Calculations on MoI* → Mo* + I* on O-precovered Mo(110) (8.0 O/nm²) (lateral cell area: 1.12 nm²) with harmonic transition-state theory on optB88-vdW//rev-vdW-DF2 (remark: the same calculation in rev-vdW-DF2 missed its lab check on clean surfaces' barriers; the layer rearranges into a higher form than its reference, and a lower one may exist; the barrier may be too high, as the path starts above the reactants' lowest state) yield a log₁₀ of the forward rate constant k_f (s⁻¹) at 200 °C of 2.1, a log₁₀ of the forward rate constant k_f (s⁻¹) at 300 °C of 3.9, a log₁₀ of the forward rate constant k_f (s⁻¹) at 400 °C of 5.2 and a 300 °C reverse rate constant per site at unit coverages, log10(k/s⁻¹) of 7.2.
Calculations on the elementary step *ZnF → *Zn + *F on Ir(111) with harmonic transition-state theory on r²SCAN+rVV10//rev-vdW-DF2 (remark: the same calculation in rev-vdW-DF2 missed its lab check on barriers) yield a log₁₀ of the forward rate constant k_f (s⁻¹) at 200 °C of 2.1, a log₁₀ of the forward rate constant k_f (s⁻¹) at 300 °C of 3.7, a log₁₀ of the forward rate constant k_f (s⁻¹) at 400 °C of 4.9 and a 300 °C reverse rate constant per site at unit coverages, log10(k/s⁻¹) of 11.5.
With harmonic transition-state theory on RPBE//rev-vdW-DF2, we obtain for loss of one N atom from adsorbed HCN to the surface, forming CH* and N*, on Si-terminated TiSi2 (C54) (111) a log₁₀ of the forward rate constant k_f (s⁻¹) at 200 °C of 2.4, a log₁₀ of the forward rate constant k_f (s⁻¹) at 300 °C of 4.4, a log₁₀ of the forward rate constant k_f (s⁻¹) at 400 °C of 5.7, a 300 °C reverse rate constant per site at unit coverages, log10(k/s⁻¹) of -3.4 and a log10 of the reactive sticking coefficient at 300 °C of -6.8.
Calculations on the reaction RhCl(PF3)2* + Zn(C2H5)* → Rh(PF3)2* + Zn(C2H5)Cl* on Rh(111) with harmonic transition-state theory on RPBE//rev-vdW-DF2 (remark: only an estimate, as no saddle converged; a reactant or product has no intact minimum) yield a lg(k_f/s⁻¹) at 200 °C, site-normalised, unit coverages of 7.4, a lg(k_f/s⁻¹) at 300 °C, site-normalised, unit coverages of 8.4 and a lg(k_f/s⁻¹) at 400 °C, site-normalised, unit coverages of 9.1.
With harmonic transition-state theory on RPBE//rev-vdW-DF2, we obtain for the surface reaction Al(N(CH3)2)3I(ads) → Al(N(CH3)2)2I(ads) + N(CH3)2(ads) on Al3Sc(111) with mixed Al/Sc termination a log₁₀ of the forward rate constant k_f (s⁻¹) at 200 °C of 7.1, a log₁₀ of the forward rate constant k_f (s⁻¹) at 300 °C of 8.3, a log₁₀ of the forward rate constant k_f (s⁻¹) at 400 °C of 9.1 and a 300 °C reverse rate constant per site at unit coverages, log10(k/s⁻¹) of 3.1.
With harmonic transition-state theory on r²SCAN+rVV10//rev-vdW-DF2, we obtain for CH3NC(CH)O(a) → CH3NC(C)O(a) + H(a) on the Ru(10-11) facet (remark: the same calculation in rev-vdW-DF2 missed its lab check on barriers) a log₁₀ of the forward rate constant k_f (s⁻¹) at 200 °C of 9.7, a log₁₀ of the forward rate constant k_f (s⁻¹) at 300 °C of 10.4, a log₁₀ of the forward rate constant k_f (s⁻¹) at 400 °C of 10.9 and a 300 °C reverse rate constant per site at unit coverages, log10(k/s⁻¹) of 4.4.
Calculations on Al(C2H5)F(ads) → AlF(ads) + C2H5(ads) on Al3Ti(110) with Al termination with harmonic transition-state theory on rev-vdW-DF2 (remark: this method missed its lab check on barriers) yield a log₁₀ of the forward rate constant k_f (s⁻¹) at 200 °C of 7.6, a log₁₀ of the forward rate constant k_f (s⁻¹) at 300 °C of 8.5, a log₁₀ of the forward rate constant k_f (s⁻¹) at 400 °C of 9.2 and a 300 °C reverse rate constant per site at unit coverages, log10(k/s⁻¹) of 12.8.
Calculations on CH3C(CH2)NH2(a) → CH3C(CH)NH2(a) + H(a) on the Co(0001) facet with harmonic transition-state theory on RPBE//rev-vdW-DF2 yield a log₁₀ of the forward rate constant k_f (s⁻¹) at 200 °C of 9.1, a log₁₀ of the forward rate constant k_f (s⁻¹) at 300 °C of 9.8, a log₁₀ of the forward rate constant k_f (s⁻¹) at 400 °C of 10.4, a 300 °C reverse rate constant per site at unit coverages, log10(k/s⁻¹) of 7.8 and a log10 of the reactive sticking coefficient at 300 °C of -7.8.
With harmonic transition-state theory on r²SCAN+rVV10//rev-vdW-DF2, we obtain for the surface reaction Mo(NH)I(ads) → Mo(NH)(ads) + I(ads) on the Mo/N-terminated (001) plane of β-Mo2N (remark: the same calculation in rev-vdW-DF2 missed its lab check on barriers; the program warned about an electronic state) a log₁₀ of the forward rate constant k_f (s⁻¹) at 200 °C of 7.7, a log₁₀ of the forward rate constant k_f (s⁻¹) at 300 °C of 8.6, a log₁₀ of the forward rate constant k_f (s⁻¹) at 400 °C of 9.2 and a 300 °C reverse rate constant per site at unit coverages, log10(k/s⁻¹) of 11.3.
With harmonic transition-state theory on optB88-vdW//rev-vdW-DF2, we obtain for cyclopentadienyl dissociation to cyclo[CCHCHCHCH] + H on CoSi(100) (Co/Si-terminated, all species adsorbed) (remark: the same calculation in rev-vdW-DF2 missed its lab check on barriers; the barrier may be too low, as DFT didn't follow the whole path) a log₁₀ of the forward rate constant k_f (s⁻¹) at 200 °C of 0.3, a log₁₀ of the forward rate constant k_f (s⁻¹) at 300 °C of 2.5, a log₁₀ of the forward rate constant k_f (s⁻¹) at 400 °C of 4.0 and a 300 °C reverse rate constant per site at unit coverages, log10(k/s⁻¹) of 5.8.